Computed values

amorphous SiO2 (OH/Si = 1/6, modeled as Si36O75H6), reaction Si-O + H2O → Si-OH + H-O of one molecule with one Si-O bond, saddle-point geometry for one typical bond, originally r(Si–O) = 1.61 Å, θ(Si–O–Si) = 171°, CN(attacked Si) = 4 O, CN(leaving O) = 2 Si / r2SCAN+rVV10 (remark: the glass is a bond-switching model) / distance from the attacked Si to the leaving O: 2.04 Å / distance from the attacked Si to the molecule's O: 1.78 Å / distance from the molecule's O to the transferred H: 1.66 Å / distance from the leaving O to the transferred H: 1.00 Å
Si27C18O45H54 model of porous organosilicate glass (SiCOH) with two methyls for every three silicon atoms, reaction Si-O + HBr → Si-Br + H-O of one molecule with one Si-O bond, reactant geometry with the molecule by one typical bond, r(Si–O) = 1.61 Å, θ(Si–O–Si) = 143°, CN(attacked Si) = 4 O, CN(leaving O) = 2 Si / r2SCAN+rVV10 (remark: the glass is a bond-switching model) / distance from the attacked Si to the leaving O: 1.60 Å / distance from the attacked Si to the molecule's Br: 3.90 Å / distance from the molecule's Br to the transferred H: 1.44 Å / distance from the leaving O to the transferred H: 2.93 Å
amorphous Si4O5N2, reaction Si-O + NH3 → Si-NH2 + H-O of one molecule with one Si-O bond, at one 1.65 Å bond picked for a low transition state, with the attacked Si bonded to 2 O and 2 N, and the leaving O to 2 Si at an angle of 91° to the bond, with the molecule beside it, before it reacts / r2SCAN+rVV10 (remark: a learned potential made the glass) / distance from the attacked Si to the leaving O: 1.73 Å / distance from the attacked Si to the molecule's N: 1.85 Å / distance from the molecule's N to the transferred H: 1.02 Å / distance from the leaving O to the transferred H: 2.32 Å
amorphous La2Si2O7, reaction Si-O + H2O → Si-OH + H-O of one molecule with one Si-O bond, at one 1.64 Å bond picked as typical, with the attacked Si bonded to 4 O, and the leaving O to 1 Si and 2 La at angles of 95° and 118° to the bond, in the product / r2SCAN+rVV10 (remark: a learned potential made the glass; other bonds change too) / distance from the attacked Si to the leaving O: 3.13 Å / distance from the attacked Si to the molecule's O: 1.68 Å / distance from the molecule's O to the transferred H: 3.09 Å / distance from the leaving O to the transferred H: 0.97 Å
phosphosilicate glass (PSG) with P:Si = 1:8 (Si32P4O74 model), reaction Si-O + HBr → Si-Br + H-O of one molecule with one Si-O bond, at one 1.63 Å bond picked for a low product, with the attacked Si bonded to 4 O, and the leaving O to 2 Si at an angle of 137° to the bond, with the molecule beside it, before it reacts / r2SCAN+rVV10 (remark: the glass is a bond-switching model) / distance from the attacked Si to the leaving O: 1.63 Å / distance from the attacked Si to the molecule's Br: 4.50 Å / distance from the molecule's Br to the transferred H: 1.43 Å / distance from the leaving O to the transferred H: 4.15 Å
organosilicate glass (SiCOH) with CH2 as a quarter of its bridges (modelled as Si32C16O48H32), reaction Si-O + HCl → Si-Cl + H-O of one molecule with one Si-O bond, at one 1.62 Å bond picked as typical, with the attacked Si bonded to 4 O, and the leaving O to 2 Si at an angle of 144° to the bond, with the molecule beside it, before it reacts / r2SCAN+rVV10 (remark: the glass is a bond-switching model) / distance from the attacked Si to the leaving O: 1.62 Å / distance from the attacked Si to the molecule's Cl: 4.69 Å / distance from the molecule's Cl to the transferred H: 1.30 Å / distance from the leaving O to the transferred H: 4.65 Å
Al2SiO5 (amorphous), reaction Si-O + HF → Si-F + H-O of one molecule with one Si-O bond, at one 1.58 Å bond picked for a low transition state, with the attacked Si bonded to 4 O, and the leaving O to 1 Si and 1 Al at an angle of 142° to the bond, with the molecule beside it, before it reacts / r2SCAN+rVV10 (remark: a learned potential made the glass) / distance from the attacked Si to the leaving O: 1.57 Å / distance from the attacked Si to the molecule's F: 3.89 Å / distance from the molecule's F to the transferred H: 0.99 Å / distance from the leaving O to the transferred H: 2.59 Å
MgSiO3 (amorphous), reaction Si-O + HF → Si-F + H-O of one molecule with one Si-O bond, at one 1.61 Å bond picked as typical, with the attacked Si bonded to 4 O, and the leaving O to 2 Si and 1 Mg at angles of 126° and 130° to the bond, in the product / r2SCAN+rVV10 (remark: a learned potential made the glass; other bonds change too; the attacked bond doesn't fully break) / distance from the attacked Si to the leaving O: 1.80 Å / distance from the attacked Si to the molecule's F: 1.67 Å / distance from the molecule's F to the transferred H: 3.15 Å / distance from the leaving O to the transferred H: 0.97 Å
Si2N2O (amorphous), reaction Si-O + H2 → Si-H + H-O of one molecule with one Si-O bond, after reaction at a single site chosen for low TS energy (bond length 1.64 Å, attacked Si bound to 1 O and 3 N, leaving O bound to 2 Si at 115° to the reacting bond) / r2SCAN+rVV10 (remark: a learned potential made the glass; the attacked bond doesn't fully break) / distance from the attacked Si to the leaving O: 1.84 Å / distance from the attacked Si to the molecule's attacking H: 1.51 Å / distance from the molecule's attacking H to the transferred H: 2.89 Å / distance from the leaving O to the transferred H: 1.00 Å
H-free a-SiO_xC_y with 9 at.% C (cell composition Si42C10O64), reaction Si-O + H2 → Si-H + H-O of one molecule with one Si-O bond, reactant geometry with the molecule by one typical bond, r(Si–O) = 1.61 Å, θ(Si–O–Si) = 129°, CN(attacked Si) = 4 O, CN(leaving O) = 2 Si / r2SCAN+rVV10 (remark: the glass is a bond-switching model) / distance from the attacked Si to the leaving O: 1.61 Å / distance from the attacked Si to the molecule's attacking H: 4.07 Å / distance from the molecule's attacking H to the transferred H: 0.74 Å / distance from the leaving O to the transferred H: 3.53 Å
7 at.% F-doped silica glass (SiOF) modeled as Si36F8O68, reaction Si-O + HF → Si-F + H-O of one molecule with one Si-O bond, reactant geometry with the molecule by one typical bond, r(Si–O) = 1.62 Å, θ(Si–O–Si) = 150°, CN(attacked Si) = 4 O, CN(leaving O) = 2 Si / r2SCAN+rVV10 (remark: the glass is a bond-switching model) / distance from the attacked Si to the leaving O: 1.64 Å / distance from the attacked Si to the molecule's F: 3.58 Å / distance from the molecule's F to the transferred H: 0.96 Å / distance from the leaving O to the transferred H: 1.64 Å
amorphous Si40O70 (SiOₓ, x = 1.75), reaction Si-O + NH3 → Si-NH2 + H-O of one molecule with one Si-O bond, product state for one 1.63 Å Si–O bond chosen for a low-energy transition state, attacked Si bonded to 4 O, leaving O bonded to 2 Si with a bond angle of 140° / r2SCAN+rVV10 (remark: the glass is a bond-switching model) / distance from the attacked Si to the leaving O: 2.59 Å / distance from the attacked Si to the molecule's N: 1.68 Å / distance from the molecule's N to the transferred H: 3.48 Å / distance from the leaving O to the transferred H: 0.97 Å
borophosphosilicate glass (BPSG) with 3 B and 2 P atoms per 14 Si atoms (Si28B6P4O75 cell), reaction Si-O + HF → Si-F + H-O of one molecule with one Si-O bond, at one 1.61 Å bond picked for a low product, with the attacked Si bonded to 4 O, and the leaving O to 1 B and 1 Si at an angle of 130° to the bond, in the product / r2SCAN+rVV10 (remark: the glass is a bond-switching model) / distance from the attacked Si to the leaving O: 5.20 Å / distance from the attacked Si to the molecule's F: 1.58 Å / distance from the molecule's F to the transferred H: 4.38 Å / distance from the leaving O to the transferred H: 0.97 Å
low-k organosilicate glass (SiCOH) with a 1:3 CH3:Si ratio (Si30C10O55H30 supercell), reaction Si-O + H2O → Si-OH + H-O of one molecule with one Si-O bond, reactant geometry with the molecule by one typical bond, r(Si–O) = 1.62 Å, θ(Si–O–Si) = 132°, CN(attacked Si) = 4 O, CN(leaving O) = 2 Si / r2SCAN+rVV10 (remark: the glass is a bond-switching model) / distance from the attacked Si to the leaving O: 1.62 Å / distance from the attacked Si to the molecule's O: 4.03 Å / distance from the molecule's O to the transferred H: 0.97 Å / distance from the leaving O to the transferred H: 2.48 Å
SiO2 (amorphous), reaction Si-O + HBr → Si-Br + H-O of one molecule with one Si-O bond, saddle-point geometry for one typical bond, originally r(Si–O) = 1.61 Å, θ(Si–O–Si) = 158°, CN(attacked Si) = 4 O, CN(leaving O) = 2 Si / r2SCAN+rVV10 (remark: a learned potential made the glass) / distance from the attacked Si to the leaving O: 1.97 Å / distance from the attacked Si to the molecule's Br: 2.40 Å / distance from the molecule's Br to the transferred H: 2.19 Å / distance from the leaving O to the transferred H: 0.99 Å
amorphous SiOCN (hydrogen content 11 at.%, cell composition Si40O40N18C10H14), reaction Si-O + HF → Si-F + H-O of one molecule with one Si-O bond, molecular precursor state at one 144° Si–O–Si bridge selected for a low transition state, bond to be broken 1.63 Å, 4 O on the attacked Si, 2 Si on the leaving O / r2SCAN+rVV10 (remark: the glass is a bond-switching model) / distance from the attacked Si to the leaving O: 1.63 Å / distance from the attacked Si to the molecule's F: 3.68 Å / distance from the molecule's F to the transferred H: 0.95 Å / distance from the leaving O to the transferred H: 2.78 Å